DFT results

r2SCANh gives MnF4 (I41md) a calculated bandgap energy of 3.47 eV.

r2SCAN gives CuSr₂O₂Br₂ (#139) a calculated bandgap energy of 0.56 eV.

HSE06 predicts that rubidium potassium sodium phosphide (Rb₃KNa₂P₂) (#115) has a calculated bandgap energy of 1.53 eV.

HSE06 predicts that PNH₂I₄ (#1) has a calculated bandgap energy of 2.37 eV.

HSE06 predicts that potassium lithium gallium nitride (K₂LiGaN₂) (#72) has a calculated bandgap energy of 2.59 eV.

PBE0 gives cesium magnesium cadmium hydride (Cs₂MgCdH₆) (#164) a calculated bandgap energy of 3.60 eV.

r2SCAN+D4 gives bismuth antimonide (Bi₁₁Sb) (#8) a calculated bandgap energy of 0.00 eV.

PBEsol predicts that silver uranium fluoride (AgUF₆) (#84) has a calculated bandgap energy of 0.30 eV.

r2SCAN+rVV10 predicts that cadmium ruthenium bromide (CdRuBr₆) (#5) has a calculated bandgap energy of 0.31 eV.

G0W0 with spin-orbit coupling predicts that Ba₃As₂S₈ (#164) has a calculated bandgap energy of 2.80 eV.

DD-r2SCANH with spin-orbit coupling gives tetragonal perovskite NbKO₃ a calculated bandgap energy of 3.57 eV.

HSE06 predicts that KOCN (#46) has a calculated bandgap energy of 6.36 eV.

r2SCAN+rVV10 gives copper niobium palladium sulfide (Cu₃NbPdS₄) (#23) a calculated bandgap energy of 1.00 eV.

HSE06 gives Ag2VO2(AsO4) (P-1) a calculated bandgap energy of 2.89 eV.

r2SCAN+U predicts that VK₂Br₄F₂ (#139) has a calculated bandgap energy of 1.46 eV.

r2SCAN predicts that CuTcF6 (P-1) has a calculated bandgap energy of 0.90 eV.

r2SCAN gives Sc₂Si₂B (#71) a calculated bandgap energy of 0.00 eV.

HSE06 gives NaZnP (P63/mmc) a calculated bandgap energy of 1.93 eV.

r2SCAN gives Li3InCl6 (C2) a calculated bandgap energy of 4.11 eV.

r2SCANh gives lithium barium sulfide (Li₄BaS₃) (#121) a calculated bandgap energy of 3.14 eV.

r2SCAN gives half-Heusler SnCoV a calculated bandgap energy of 0.86 eV.

r2SCAN+U predicts that lead manganese rhenium oxide (Pb₂MnReO₆) (#107) has a calculated bandgap energy of 0.19 eV.

HSE06 gives cesium rubidium bismuth hydride (Cs₃RbBiH) (#36) a calculated bandgap energy of 1.15 eV.

HSE06 predicts that Th₂IBrCl₆ (#5) has a calculated bandgap energy of 3.98 eV.